| Compound | Case | Theory | Remark | Core-level Ru 3d5/2 binding-energy shift (relative to Ru bonded to 10 C in gaseous Ru(EtCp)2, after adding the adsorbate-free surface's work function) [eV] |
|---|---|---|---|---|
| bare (110) face of RuAl | Ru atom (bonded to 7 C, and to 2 Al and 2 Ru of the surface) of intact adsorbed Ru(EtCp)2, adsorption density 1.00 nm⁻² | RPBE ΔSCF on r2SCAN+rVV10 geometries | not checked against measurements; partly dissociated, with a bond stretched by over 18%; at best metastable, as a reacted form is lower; less sure for a transition metal in a compound | -1.12 |